Calculated properties

GGA-PBEsol gives a neutral Pb vacancy in Sr3PbTe4 (Pmmm) (32-atom cell, from the pure elements) a formation energy of 2.90 eV.
HSE predicts that orthorhombic Au4Ti3Hf (Fmm2) has a calculated electronic band gap of 0.00 eV.